transition-state theory on r2SCAN+rVV10 predicts that bis(cyclopentadienyl)ruthenium adsorbed on a full inhibitor layer of acetic acid (bound by AcOH + OH* → C2H3O2* + H2O; 3.4 per nm²) on a-SiO₂ slab with 4.1 surface OH per nm² (cell footprint 1.45 nm²) (remark: not checked against measurements; one patch of a glass that a learned potential made; the slab has a lower form; with estimated vibrations) has an Arrhenius E_des for intact molecular desorption at 250 °C of 0.57 eV, a log10 of the attempt frequency for molecular desorption in s⁻¹ at 250 °C of 16.3, a log10 of the rate constant for non-dissociative desorption in s⁻¹ at 150 °C of 9.5, a log10 of the rate constant for non-dissociative desorption in s⁻¹ at 250 °C of 10.8 and a log10 of the rate constant for non-dissociative desorption in s⁻¹ at 350 °C of 11.7.